Computed values

hexagonal niobium sulfide NbS [P6̄m2], Fe incorporated on the Nb sublattice (Fe_Nb), 25% Fe-doped by DFT (LDA) → DOS within ~0.4 eV of EF 0.650 states/eV per atom, total spin magnetic moment of the cell 0.000 μ_B, largest local magnetic moment (spin contribution) 0.000 μ_B